Within DFT (r2SCAN), Cu₂PdSiS₄ (space group I4̄2m) is found to have a hyperbolic window width of 0.00 eV and a mean imaginary dielectric constant ε₂ due to interband transitions at wavelengths of 800 to 2500 nm of 16. Sr₃Ag₄Si₄ (space group Immm) was studied in DFT (r2SCAN), where its hyperbolic window width equals 0.00 eV and its mean imaginary dielectric constant ε₂ due to interband transitions at wavelengths of 800 to 2500 nm equals 22. Mg3PtAg (space group Cmcm) was studied in DFT (r2SCAN), where its hyperbolic window width equals 0.00 eV and its mean imaginary dielectric constant ε₂ due to interband transitions at wavelengths of 800 to 2500 nm equals 36. ScPdPtCu (space group I4̄m2) was studied in DFT (r2SCAN), where its hyperbolic window width equals 0.00 eV and its mean imaginary dielectric constant ε₂ due to interband transitions at wavelengths of 800 to 2500 nm equals 19.